Computed values

Calculations on a missing Al atom in Ca3Al2O6 (I4/mmm) with r²SCAN with HSE06 band edges yield a (3-/2-) defect level above the top of the valence band of 1.38 eV and a (3-/2-) defect level below the bottom of the conduction band of 2.83 eV.
Calculations on interstitial O in cotunnite HfO2 (Pnma) with DD-RSH-CAM yield a (0/2+) defect level above the top of the valence band of 1.25 eV, a (0/2+) defect level below the bottom of the conduction band of 4.41 eV, a (2-/0) defect level above the top of the valence band of 3.88 eV and a (2-/0) defect level below the bottom of the conduction band of 1.79 eV.
Calculations on interstitial P in Ga2SbP (I-42d) with r²SCAN with HSE06 band edges yield a (0/+) defect level above the top of the valence band of 0.51 eV, a (0/+) defect level below the bottom of the conduction band of 1.09 eV, a (-/0) defect level above the top of the valence band of 0.66 eV and a (-/0) defect level below the bottom of the conduction band of 0.94 eV.
With HSE06, we obtain for Ga on In's site in InGaO3 (R-3) a (+/2+) defect level above the top of the valence band of 0.01 eV, a (+/2+) defect level below the bottom of the conduction band of 3.41 eV, a (0/+) defect level above the top of the valence band of 0.52 eV and a (0/+) defect level below the bottom of the conduction band of 2.90 eV.
With HSE06, we obtain for Dy substituting for Ba in cubic BaSnO3 (remark: further charges may be stable; 4f levels left out) a (0/+) defect level above the top of the valence band of 2.51 eV and a (0/+) defect level below the bottom of the conduction band of 0.00 eV.
With DD-RSH-CAM, we obtain for P substituting for Si in K5Y2Si4O13F (P2_1/m) (2e (0.21, 0.25, 0.08)) a (-/+) defect level above the top of the valence band of 6.76 eV and a (-/+) defect level below the bottom of the conduction band of 1.88 eV.
With HSE06, we obtain for Pm substituting for Zn in MgZn3Se4 (I-42m) (4d site at (0, 0.5, 0.25)) (remark: 4f levels left out) a (0/+) defect level above the top of the valence band of 2.65 eV and a (0/+) defect level below the bottom of the conduction band of 0.03 eV.
With r²SCAN with HSE06 band edges, we obtain for Zn on the Se site in ZnBe2Se3 (Cc) (on the 4a site, fractional coordinates 0.1, 0.42, 0.37) (remark: further charges may be stable) a (2-/-) defect level above the top of the valence band of 3.40 eV and a (2-/-) defect level below the bottom of the conduction band of 0.14 eV.
Calculations on interstitial H in δ-GeS2 (I41/acd) with r²SCAN+rVV10 with HSE06 band edges yield a (-/+) defect level above the top of the valence band of 2.28 eV and a (-/+) defect level below the bottom of the conduction band of 1.08 eV.
Calculations on Cr on Hf's site in Ba2HfSe2S2 (I4/mmm) with HSE06 yield a (-/0) defect level above the top of the valence band of 0.16 eV and a (-/0) defect level below the bottom of the conduction band of 1.24 eV.
Calculations on a missing S atom in Ag4HgGe2S7 (Cc) (on the 4a site, fractional coordinates 0.39, 0.19, 0.61) with r²SCAN with HSE06 band edges (remark: further charges may be stable) yield a (0/2+) defect level above the top of the valence band of 0.53 eV and a (0/2+) defect level below the bottom of the conduction band of 1.09 eV.
With r²SCAN with HSE06 band edges, we obtain for S on Se's site in pyrite-type MgSe2 (Pa-3) a (-/0) defect level above the top of the valence band of 2.13 eV, a (-/0) defect level below the bottom of the conduction band of 0.51 eV, a (2-/-) defect level above the top of the valence band of 2.40 eV and a (2-/-) defect level below the bottom of the conduction band of 0.24 eV.